First-principles data

bare monoclinic ZrO2(-111), surface Zr atom (bonded to 6 O, and to Si of the adsorbate; 1.1 Å below the adsorbate-free surface's top heavy atom) beside the adsorbed product of the step SiCl3* → SiCl2* + Cl* (earlier: Si2Cl6 dissociates at its bond to SiCl3; SiCl3 = trichlorosilyl), coverage 0.75 per nm²; HSE06 ΔSCF on r²SCAN+rVV10 geometries (remark: its lab check passed, but had no case like this; its calibration, in a metal, may not carry over; the product may have lower forms; less sure for a transition metal in a compound); Zr 3d5/2 binding energy (referenced to the vacuum level of the adsorbate-free surface, calibrated to one measured line) 186.28 eV